First-principles data

ZnCl2 (P42/nmc) by optB88-vdW//rev-vdW-DF2 (remark: not checked against measurements; has imaginary modes) => Gibbs energy of formation, harmonic approximation, 200 °C, Cl₂ pressure 1 bar, from solid Zn -1.080 eV/atom, Gibbs energy of formation, harmonic approximation, 300 °C, Cl₂ pressure 1 bar, from solid Zn -1.029 eV/atom, Gibbs energy of formation, harmonic approximation, 400 °C, Cl₂ pressure 1 bar, from solid Zn -0.978 eV/atom
vanadium chloride (VCl₅) (P-1, triclinic) by optB88-vdW//rev-vdW-DF2 (remark: not checked against measurements; has imaginary modes) => Gibbs energy of formation, harmonic approximation, 200 °C, Cl₂ pressure 1 bar, from solid V -0.921 eV/atom, Gibbs energy of formation, harmonic approximation, 300 °C, Cl₂ pressure 1 bar, from solid V -0.858 eV/atom, Gibbs energy of formation, harmonic approximation, 400 °C, Cl₂ pressure 1 bar, from solid V -0.795 eV/atom
monoclinic MoO₂ (P2₁/c, monoclinic) by optB88-vdW//rev-vdW-DF2 (remark: not checked against measurements) => Gibbs energy of formation, harmonic approximation, 200 °C, O₂ pressure 1 bar, from solid Mo -1.870 eV/atom, Gibbs energy of formation, harmonic approximation, 300 °C, O₂ pressure 1 bar, from solid Mo -1.806 eV/atom, Gibbs energy of formation, harmonic approximation, 400 °C, O₂ pressure 1 bar, from solid Mo -1.744 eV/atom
α2-Ti₃Al by rev-vdW-DF2 (remark: not checked against measurements) => G_f at 200 °C (harmonic phonon calculation) -0.262 eV/atom, G_f at 300 °C (harmonic phonon calculation) -0.257 eV/atom, G_f at 400 °C (harmonic phonon calculation) -0.253 eV/atom
intermetallic Rh₄Al₁₃ (C2/m, monoclinic) by optB88-vdW//rev-vdW-DF2 (remark: not checked against measurements) => G_f at 200 °C (harmonic phonon calculation) -0.613 eV/atom, G_f at 300 °C (harmonic phonon calculation) -0.611 eV/atom, G_f at 400 °C (harmonic phonon calculation) -0.610 eV/atom
brookite (TiO₂) by optB88-vdW//rev-vdW-DF2 (remark: not checked against measurements) => Gibbs energy of formation, harmonic approximation, 200 °C, O₂ pressure 1 bar, from solid Ti -2.995 eV/atom, Gibbs energy of formation, harmonic approximation, 300 °C, O₂ pressure 1 bar, from solid Ti -2.932 eV/atom, Gibbs energy of formation, harmonic approximation, 400 °C, O₂ pressure 1 bar, from solid Ti -2.871 eV/atom
Sc3P2 (Pnma) by rev-vdW-DF2 (remark: not checked against measurements) => formation free energy at 200 °C with harmonic phonons, referenced to solid Sc and black phosphorus -1.329 eV/atom, formation free energy at 300 °C with harmonic phonons, referenced to solid Sc and black phosphorus -1.324 eV/atom, formation free energy at 400 °C with harmonic phonons, referenced to solid Sc and black phosphorus -1.320 eV/atom
Co5B16 (Pmma) by optB88-vdW//rev-vdW-DF2 (remark: not checked against measurements) => G_f at 200 °C (harmonic phonon calculation) -0.145 eV/atom, G_f at 300 °C (harmonic phonon calculation) -0.146 eV/atom, G_f at 400 °C (harmonic phonon calculation) -0.148 eV/atom
NiAs-type VP by r²SCAN+rVV10//rev-vdW-DF2 (remark: not checked against measurements) => formation free energy at 200 °C with harmonic phonons, referenced to solid V and black phosphorus -0.868 eV/atom, formation free energy at 300 °C with harmonic phonons, referenced to solid V and black phosphorus -0.860 eV/atom, formation free energy at 400 °C with harmonic phonons, referenced to solid V and black phosphorus -0.851 eV/atom
hafnium silicide (Hf₅Si₃) (P6₃/mcm, hexagonal) by RPBE//rev-vdW-DF2 (remark: not checked against measurements) => G_f at 200 °C (harmonic phonon calculation) -0.706 eV/atom, G_f at 300 °C (harmonic phonon calculation) -0.703 eV/atom, G_f at 400 °C (harmonic phonon calculation) -0.700 eV/atom
V8O (P42/mnm) by RPBE//rev-vdW-DF2 (remark: not checked against measurements; open d shells are described poorly without a U) => Gibbs energy of formation, harmonic approximation, 200 °C, O₂ pressure 1 bar, from solid V -0.358 eV/atom, Gibbs energy of formation, harmonic approximation, 300 °C, O₂ pressure 1 bar, from solid V -0.341 eV/atom, Gibbs energy of formation, harmonic approximation, 400 °C, O₂ pressure 1 bar, from solid V -0.325 eV/atom
MnP-type WP (Pnma, orthorhombic) by optB88-vdW//rev-vdW-DF2 (remark: not checked against measurements) => formation free energy at 200 °C with harmonic phonons, referenced to solid W and black phosphorus -0.330 eV/atom, formation free energy at 300 °C with harmonic phonons, referenced to solid W and black phosphorus -0.327 eV/atom, formation free energy at 400 °C with harmonic phonons, referenced to solid W and black phosphorus -0.324 eV/atom
vanadium fluoride (VF₃) (R-3c, rhombohedral) by optB88-vdW//rev-vdW-DF2 (remark: not checked against measurements; open d shells are described poorly without a U) => Gibbs energy of formation, harmonic approximation, 200 °C, F₂ pressure 1 bar, from solid V -2.753 eV/atom, Gibbs energy of formation, harmonic approximation, 300 °C, F₂ pressure 1 bar, from solid V -2.691 eV/atom, Gibbs energy of formation, harmonic approximation, 400 °C, F₂ pressure 1 bar, from solid V -2.630 eV/atom
α-Ta₅Si₃ (I4/mcm, tetragonal) by RPBE//rev-vdW-DF2 (remark: not checked against measurements) => G_f at 200 °C (harmonic phonon calculation) -0.579 eV/atom, G_f at 300 °C (harmonic phonon calculation) -0.574 eV/atom, G_f at 400 °C (harmonic phonon calculation) -0.568 eV/atom
intermetallic Cu₄Al (P2₁3, cubic) by r²SCAN+rVV10//rev-vdW-DF2 (remark: not checked against measurements) => G_f at 200 °C (harmonic phonon calculation) -0.126 eV/atom, G_f at 300 °C (harmonic phonon calculation) -0.127 eV/atom, G_f at 400 °C (harmonic phonon calculation) -0.128 eV/atom
intermetallic Ru₄Al₁₃ (C2/m, monoclinic) by RPBE//rev-vdW-DF2 (remark: not checked against measurements) => G_f at 200 °C (harmonic phonon calculation) -0.488 eV/atom, G_f at 300 °C (harmonic phonon calculation) -0.485 eV/atom, G_f at 400 °C (harmonic phonon calculation) -0.482 eV/atom
WOCl₄ (I4, tetragonal) by rev-vdW-DF2 (remark: not checked against measurements; has imaginary modes) => harmonic free energy of formation at 200 °C from solid W and O₂ gas at 1 bar and Cl₂ gas at 1 bar -1.027 eV/atom, harmonic free energy of formation at 300 °C from solid W and O₂ gas at 1 bar and Cl₂ gas at 1 bar -0.962 eV/atom, harmonic free energy of formation at 400 °C from solid W and O₂ gas at 1 bar and Cl₂ gas at 1 bar -0.898 eV/atom
triclinic WO₃ (P-1, triclinic) by optB88-vdW//rev-vdW-DF2 (remark: not checked against measurements; has imaginary modes) => Gibbs energy of formation, harmonic approximation, 200 °C, O₂ pressure 1 bar, from solid W -2.043 eV/atom, Gibbs energy of formation, harmonic approximation, 300 °C, O₂ pressure 1 bar, from solid W -1.977 eV/atom, Gibbs energy of formation, harmonic approximation, 400 °C, O₂ pressure 1 bar, from solid W -1.912 eV/atom
niobium phosphide (Nb₅P₃) (Pnma, orthorhombic) by r²SCAN+rVV10//rev-vdW-DF2 (remark: not checked against measurements) => formation free energy at 200 °C with harmonic phonons, referenced to solid Nb and black phosphorus -0.974 eV/atom, formation free energy at 300 °C with harmonic phonons, referenced to solid Nb and black phosphorus -0.967 eV/atom, formation free energy at 400 °C with harmonic phonons, referenced to solid Nb and black phosphorus -0.961 eV/atom
platinum boride (Pt₂B) (P6₃/mmc, hexagonal) by rev-vdW-DF2 (remark: not checked against measurements) => G_f at 200 °C (harmonic phonon calculation) -0.202 eV/atom, G_f at 300 °C (harmonic phonon calculation) -0.207 eV/atom, G_f at 400 °C (harmonic phonon calculation) -0.213 eV/atom
V2C (Pbcn) by optB88-vdW//rev-vdW-DF2 (remark: not checked against measurements) => G_f at 200 °C (harmonic phonon calculation) -0.494 eV/atom, G_f at 300 °C (harmonic phonon calculation) -0.488 eV/atom, G_f at 400 °C (harmonic phonon calculation) -0.482 eV/atom
titanium boride (Ti₃B₄) (Immm, orthorhombic) by RPBE//rev-vdW-DF2 (remark: not checked against measurements) => G_f at 200 °C (harmonic phonon calculation) -0.904 eV/atom, G_f at 300 °C (harmonic phonon calculation) -0.899 eV/atom, G_f at 400 °C (harmonic phonon calculation) -0.895 eV/atom
zinc-blende AlP (F-43m) by rev-vdW-DF2 (remark: not checked against measurements; has imaginary modes) => formation free energy at 200 °C with harmonic phonons, referenced to solid Al and black phosphorus -0.653 eV/atom, formation free energy at 300 °C with harmonic phonons, referenced to solid Al and black phosphorus -0.648 eV/atom, formation free energy at 400 °C with harmonic phonons, referenced to solid Al and black phosphorus -0.643 eV/atom
rhombohedral boron subnitride B₁₃N₂ by r²SCAN+rVV10//rev-vdW-DF2 (remark: not checked against measurements; has imaginary modes; its phonons are doubtful) => ΔG_f at T = 200 °C, p(N₂) = 1 bar (harmonic, reference states: α-B, N₂ gas) -0.187 eV/atom, ΔG_f at T = 300 °C, p(N₂) = 1 bar (harmonic, reference states: α-B, N₂ gas) -0.177 eV/atom, ΔG_f at T = 400 °C, p(N₂) = 1 bar (harmonic, reference states: α-B, N₂ gas) -0.167 eV/atom